Calculated properties

PBEsol ΔSCF on r2SCAN+rVV10 geometries run on OH-terminated m-HfO₂(1̄11) (terminal OH: 2.3 nm⁻², bridging OH: 2.3 nm⁻²), Hf atom (in C4H13HfN2; bonded to H and 2 N, and to 2 O of the surface) of the adsorbed product of the step O-Hf(NMe2)3* → O-HfH(NMe2)2* + MeN=CH2 (earlier: Hf(NMe2)4 binds at O-H and loses NMe2 as HNMe2), surface coverage 0.76 nm⁻² (remark: its lab check passed, but had no case like this; its calibration, in a metal, may not carry over; the product may have lower forms; less sure for a transition metal in a compound) finished: Hf 4f7/2 binding energy (referenced to the vacuum level of the adsorbate-free surface, calibrated to one measured line) = 20.26 eV